Calculated properties

Crystal & Space group & Case & Theory & Computed band-gap energy [eV] \\
\hline
Sb$_6$STe$_8$ & Cm & 2D sheet, 2-layer stack & MS0 & 0.47 \\